{"formula": "Ga2NSc6", "sg": "Fm-3m, #225", "case": "Hg_Ga center, 1 in 8", "xc": "HSE06", "electronic density of states near the Fermi level (within about 0.4 eV) [states/eV per atom]": 0.672}
{"formula": "Ca2GaPt4Sn3", "sg": "P-4m2, #115", "case": "H_i^× center, 30-atom cell", "xc": "r²SCAN+SOC", "electronic density of states near the Fermi level (within about 0.4 eV) [states/eV per atom]": 0.426}
{"formula": "LaMgPt", "sg": "P31m, #157", "xc": "r2SCAN", "electronic density of states near the Fermi level (within about 0.4 eV) [states/eV per atom]": 0.693}
{"formula": "C3V4", "sg": "Cmmm, #65", "case": "Va_C^× center (site 2 of 2), 28-atom cell", "xc": "HSE06", "electronic density of states near the Fermi level (within about 0.4 eV) [states/eV per atom]": 0.469}
{"formula": "Mn2Ni9Pd", "sg": "P4/mmm, #123", "case": "Fe_Mn center, 25% Fe", "xc": "TM", "electronic density of states near the Fermi level (within about 0.4 eV) [states/eV per atom]": 1.022, "spin polarization near the Fermi level [%]": -31.47, "total spin magnetic moment of the cell [μB]": 24.93, "maximum atom-resolved spin moment [μB]": 3.330}
{"formula": "ZrRhAs", "sg": "P31m", "case": "neutral Zr vacancy, 27-atom cell", "xc": "HSE06", "remark": "doubtful: the average over energy may be far from the value at the Fermi level itself, and can even change the other way", "electronic density of states near the Fermi level (within about 0.4 eV) [states/eV per atom]": 0.385}
{"formula": "η-Cu3OTi3", "case": "Ag_Cu center (6-fold site), 1 in 12", "xc": "LDA", "electronic density of states near the Fermi level (within about 0.4 eV) [states/eV per atom]": 0.884}
{"formula": "GeIn2Mg3Pd2Ru", "sg": "Amm2, #38", "xc": "rSCAN", "electronic density of states near the Fermi level (within about 0.4 eV) [states/eV per atom]": 0.366}
{"formula": "Cu5Se2O", "sg": "P21/m", "case": "I substituting for Se, 1 in 8", "xc": "LDA", "electronic density of states near the Fermi level (within about 0.4 eV) [states/eV per atom]": 0.344}
{"formula": "YZr5Ti6Ir6", "sg": "P-1", "case": "close pair", "xc": "PBEsol", "electronic density of states near the Fermi level (within about 0.4 eV) [states/eV per atom]": 0.812, "pair interaction energy (negative = attractive) [eV]": -0.082}
{"formula": "La2Zn4SnGe3", "sg": "P-4m2", "case": "neutral Sn-on-Ge antisite (4-fold site), 30-atom cell", "xc": "HSE06", "electronic density of states near the Fermi level (within about 0.4 eV) [states/eV per atom]": 0.319}
{"formula": "CGaTi2 MAX phase", "case": "vanadium atom occupying a Ga lattice site, 25% V", "xc": "r²SCAN-L", "electronic density of states near the Fermi level (within about 0.4 eV) [states/eV per atom]": 0.558}
{"formula": "CoNiSi", "sg": "Pnma, #62", "xc": "PBEsol", "electronic density of states near the Fermi level (within about 0.4 eV) [states/eV per atom]": 0.786}
{"formula": "Au9LaZn3", "sg": "P-1, #2", "case": "La_Au^× center (12-fold site), 26-atom cell", "xc": "r2SCAN", "electronic density of states near the Fermi level (within about 0.4 eV) [states/eV per atom]": 0.345}
{"formula": "NiY2Zn", "sg": "Fm-3m, #225", "case": "Cu_Ni center, 25% Cu", "xc": "TPSS", "electronic density of states near the Fermi level (within about 0.4 eV) [states/eV per atom]": 0.787}
{"formula": "Hf3Se8Ta", "sg": "P-3m1, #164", "case": "v_Se^× center (site 1 of 4), 36-atom cell", "xc": "rVV10", "electronic density of states near the Fermi level (within about 0.4 eV) [states/eV per atom]": 0.414}
{"formula": "Ag3SiTe4", "sg": "I-42m", "case": "Ga substituting for Si, 1 in 5", "xc": "r²SCAN+SOC", "electronic density of states near the Fermi level (within about 0.4 eV) [states/eV per atom]": 0.471}
{"formula": "Fe2GaY2", "sg": "P2/m, #10", "xc": "LDA", "electronic density of states near the Fermi level (within about 0.4 eV) [states/eV per atom]": 0.972}
{"formula": "Al3CoTi4", "sg": "Cm, #8", "xc": "optB86b-vdW", "electronic density of states near the Fermi level (within about 0.4 eV) [states/eV per atom]": 0.957}
{"formula": "Ba2RhCu2", "sg": "R-3m", "xc": "r2SCAN", "electronic density of states near the Fermi level (within about 0.4 eV) [states/eV per atom]": 0.761}
{"formula": "MgLaCu", "sg": "P-62m", "case": "neutral Cu vacancy (9-fold site), 27-atom cell", "xc": "N12", "electronic density of states near the Fermi level (within about 0.4 eV) [states/eV per atom]": 1.023}
{"formula": "Ti3NbCo8", "sg": "Cm", "case": "Zr substituting for Ti (next to 12 Co and 4 Ti), 1 in 9", "xc": "r2SCAN", "electronic density of states near the Fermi level (within about 0.4 eV) [states/eV per atom]": 1.325}
{"formula": "In8PdY2", "sg": "P4/mmm, #123", "xc": "HSE06", "electronic density of states near the Fermi level (within about 0.4 eV) [states/eV per atom]": 0.311}
{"formula": "MgRhZr", "sg": "Pnma, #62", "xc": "PBEsol", "electronic density of states near the Fermi level (within about 0.4 eV) [states/eV per atom]": 0.611}